ZnTe, substitutional W impurity at the Zn site, 1-in-16 replacement by PET-OMat-S (machine-learned potential) → ΔE_sub 4.41 eV
Sc2Zn2O5 (R3m), neutral O vacancy (site 5 of 5), 36-atom cell, from the pure elements by DFT-r2SCAN → formation energy E_f 5.53 eV
Na2MnZrSe4 (No. 10), neutral antisite Zr on the Mn sublattice, simulation box of 32 atoms by DFT-PBEsol (remark: not the ground state; doubtful: the moment doesn't fit the electron count, so bands are partly filled on this k-mesh) → mean density of states in a window of roughly ±0.4 eV centred on E_F 0.293 states/eV per atom, spin polarization near the Fermi level -12.51 %, total spin moment m_s of the cell 14.04 Bohr magnetons, maximum atom-resolved spin moment 4.291 Bohr magnetons
Pd12Zn3Bi (P4/mmm), Mg substituting for Zn (site 2 of 2), 1 in 6 by DFT-PBEsol → mean density of states in a window of roughly ±0.4 eV centred on E_F 0.771 states/eV per atom
Rb2CuTaS4 (No. 70), neutral Rb vacancy, simulation box of 32 atoms by DFT-r2SCAN → mean outward relaxation of the nearest neighbours around the defect 0.054 angstrom, displacement d_max of the most displaced host atom 0.172 angstrom
fluorite-type PtAl2, substitutional vanadium impurity at the Pt site, 1-in-8 replacement by DFT (LDA) (remark: doubtful: it includes the strain energy of another functional's geometry) → ΔE_sub 5.03 eV
NbRuAl2 (No. 123), substitutional Cd impurity at the Al site, doped with 5% cadmium by DFT-PBEsol → mean density of states in a window of roughly ±0.4 eV centred on E_F 0.599 states/eV per atom
Sn4S5SeTe2 (No. 6) by HSE06+D3(BJ) → mean density of states in a window of roughly ±0.4 eV centred on E_F 0.127 states/eV per atom
Pd3Au2AgSn6(100) surface (No. 12), 19.8 Å thick film by HISS → theoretical band gap 0.00 eV
Sr2Ag3Zn4Sn (C222), Ni substituting for Zn (site 1 of 3), 1 in 12 by SG4 → mean density of states in a window of roughly ±0.4 eV centred on E_F 0.463 states/eV per atom
MgHg2S3 (Cmc21), (100) surface, 18.4 Å film by r²SCAN+rVV10+SOC (remark: doubtful: it includes the strain energy of another functional's geometry) → γ_surf 0.34 J/m2
Mn7Fe (No. 225) by DFT-PBEsol → a-axis lattice constant 6.918 angstrom
Ti2Te3(001) surface (No. 12), 17.3 Å thick film by DFT-r2SCAN → mean nearest-neighbour distance 2.727 angstrom, extent of the slab's atomic coordinates along the surface normal 15.70 angstrom, shortest interatomic contact 2.630 angstrom
HfPdZn2(110) surface (No. 216), 8.9 Å thick film by SevenNet-0 (machine-learned potential) → γ_surf 1.10 J/m2
Pt3Au (No. 221), substitutional Cu impurity at the Au site, 1-in-8 replacement by DFT-PBEsol → ΔE_sub -0.60 eV
WMoS3Se (No. 10), nanosheet, thickness of 2 layers by HSE06+D3 → ionization energy 6.06 eV
Ta6PtSn (No. 200), neutral antisite Pt on the Sn sublattice, simulation box of 32 atoms by vdW-DF-cx → mean density of states in a window of roughly ±0.4 eV centred on E_F 1.011 states/eV per atom
CdZn3S2Te2(11-20) surface (No. 156), 4.1 Å thick film by r²SCAN+SOC → ionization energy 5.89 eV
Au (C2/m), Pd substituting for Au (site 2 of 2), 1 in 27 by DFT (LDA) (remark: doubtful: it includes the strain energy of another functional's geometry) → ΔE_sub -0.20 eV
WN2 (No. 227), substitutional Mo impurity at the W site, 1-in-8 replacement by GW (G0W0@PBEsol) → theoretical widest band gap in the vicinity of the Fermi level 1.229 eV, theoretical gap between the highest occupied and lowest unoccupied levels 1.229 eV
SnB2TiO6 (No. 148), neutral O self-interstitial, simulation box of 40 atoms by DD-r²SCANH → theoretical widest band gap in the vicinity of the Fermi level 3.447 eV, theoretical gap between the highest occupied and lowest unoccupied levels 3.447 eV
TiRu4Ge3 (Pmmm) by MACE-MPA-0 (machine-learned potential) → Debye temperature from elastic constants 445.8 K
Ag4ZnIn2(100) surface (No. 12), 11.6 Å thick film by DFT-PBEsol → vacuum work function 4.05 eV
NiAs-type PtSn (P63/mmc), Zn substituting for Sn, 1 in 24 by DFT (LDA) → mean density of states in a window of roughly ±0.4 eV centred on E_F 0.357 states/eV per atom
alpha-CuInSe2, substitutional Co impurity at the In site, 1-in-10 replacement by DFT-HSE06 (remark: doubtful: it includes the strain energy of another functional's geometry) → ΔE_sub 0.69 eV
Y3Ag2Al (P-3m1) by TM → mean density of states in a window of roughly ±0.2 eV centred on E_F 0.800 states/eV per atom
HgGaTeI (No. 156), nanosheet, thickness of 2 layers by HSE06+D3 (remark: doubtful) → ionization energy 5.32 eV
PbTe3 (No. 129), substitutional Cl impurity at the Te site (next to 6 Te), 1-in-24 replacement by PET-MAD-S 1.6 (machine-learned potential) → ΔE_sub -0.84 eV
MgCoGe(100) surface (No. 129), 5.8 Å thick film by DFT-r2SCAN → mean nearest-neighbour distance 2.446 angstrom, extent of the slab's atomic coordinates along the surface normal 4.150 angstrom, shortest interatomic contact 2.297 angstrom
CaMnAsH(100) surface (No. 129), 5.7 Å thick film by DFT (LDA) → vacuum work function 3.25 eV
TiSi (Cmmm), (100) surface, 16.2 Å film by DFT-PBEsol (remark: doubtful) → mean density of states in a window of roughly ±0.2 eV centred on E_F 0.581 states/eV per atom
Ta3WRu2 (No. 123) by GAM → mean density of states in a window of roughly ±0.2 eV centred on E_F 0.706 states/eV per atom